crystal	symmetry	case	theory	ΔE relative to the Pm ordered structure (62% unlike pairs) [meV atom⁻¹]
Al3SiCP2N	Pm	Pm order with 46% unlike pairs	HSE06 hybrid DFT	98.92